DFT results

| Crystal | Space group | Theory | Remark | ΔEf [eV/atom] |
|---|---|---|---|---|
| Pb3GeSe4 | Pm-3m | PBE | doubtful: it includes the strain energy of another functional's geometry | -0.41 |
| NaZn2Al2 | I4/mmm | PBE | doubtful: it includes the strain energy of another functional's geometry | 0.10 |